DFT results

α-cristobalite SiO$_{2}$(101) with a surface NH$_{2}$ density of 4.9 nm⁻², band of the antisymmetric C-H stretch of CH3 bonded to N (the lower in wavenumber of 2 such; 3 modes per cell) at the reacting site after the step N-H* + Hf(NEtMe)4 → N-Hf(NEtMe)3* + HNEtMe, 1.6 nm² surface cell
functional: rev-vdW-DF2
remark: one of several forms of this termination; the product may have lower forms
average length of the stretching bonds: 1.111 Å

β-Si3N4(0001) with 6.0 NH2 and 6.0 NH per nm², band of the antisymmetric C-H stretch of CH3 bonded to N (the lower in wavenumber of 2 such; 3 modes per cell) at the reacting site after the step N-H* + Hf(NMe2)4 → N-Hf(NMe2)3* + HNMe2, 1.5 nm² cell
functional: GGA-PBEsol
remark: the product may have lower forms
average length of the stretching bonds: 1.115 Å